DFT results

Compound & Symmetry & Theory & Atomic volume [Å^3/atom] \\
\hline
Sc3CoNi2 & P4/mmm & GGA-PBEsol & 15 \\